{"compound": "Ag3SbO4", "space_group": "C2221", "method": "HSE06", "theoretical band gap [eV]": 1.08}
{"compound": "Th6PdC4", "space_group": "Cmcm, No. 63", "method": "r2SCAN", "volume per atom [Å³ per atom]": 21.4}
{"compound": "(011) GeBrF3 surface", "space_group": "Cmc21, No. 36", "method": "r2SCAN+rVV10", "surface formation energy [J/m2]": 0.12}
{"compound": "SrDy2O4", "space_group": "Pnma, No. 62", "method": "r2SCAN0", "static dielectric constant": 17.8}